[RPBE//rev-vdW-DF2] RuCl(CO)2(a) → RuCl(CO)(a) + CO(a), RuAl(110), Al/Ru termination: E_TS − E_IS, with the adsorbed reactant as initial state = 0.25 eV
[HSE06 on r2SCAN geometries] Zn2SnO4 (P4122) with 3.12% of the O sites occupied by H (1.5×10²¹ cm⁻³), q = 0 dopants repeated periodically, site bonded to 3 Zn and 1 Sn, r2SCAN lattice constants of the undoped host, site point group 1, spin-orbit omitted (remark: this method missed its lab check): m_opt,∥c (undoped host, RBA, matched electron concentration) = 0.449 m_e, in-plane (⊥ c) electron optical mass for the rigid-band host at equal carrier concentration = 0.457 m_e
[rev-vdW-DF2//r2SCAN+rVV10] initially adsorbate-free p(2×2) buckled-dimer Si0.5Ge0.5(100), bearing 13.1 adsorbed H atoms per nm², reaction H(g) → H(surface), 1.23 nm^2 surface supercell (remark: r2SCAN+rVV10 missed its lab check on metals; a rebuilt layer, which a real surface needn't reach; one random arrangement of the alloy): average reaction energy from zero to this coverage = -2.76 eV
[DD-PBE0 on HSE06 geometries] monoclinic ZrO2, defect pair of Al at the Zr position and Ga at the Zr position, charge -1, spin 1/2, about C1 symmetry, nucleus: O with 1 Ga at 1.91 Å and 2 Zr at 2.13 to 2.19 Å, 2.56 Å from the atom with the most spin (remark: this charge is never the stable one): Fermi contact hyperfine coupling a_iso of ¹⁷O = -15.9 MHz, electron–nuclear dipolar coupling constant T for ¹⁷O (A∥ = A_iso + 2T) = -13.5 MHz, ¹⁷O nuclear quadrupole coupling e²Qq/h = -4.10 MHz, net unpaired spin inside the atomic Voronoi polyhedron = 0.076 electrons